Computed values

formula, symmetry, method, shear modulus (Hill average) [GPa], Young's modulus (Hill average) [GPa], elastic constant C11 [GPa], elastic constant C12 [GPa], elastic constant C13 [GPa], elastic constant C33 [GPa]
Al4CO4, "I-4, No. 82", SevenNet-l3i5+D3(BJ) (machine-learned potential), 56.18, 146.4, 171.9, 94.45, 104.0, 167.0